When the potassium sodium rhenium hydride KNaReH9 in No. 189 is calculated with HSE06, the theoretical smallest direct gap is 6.52 eV.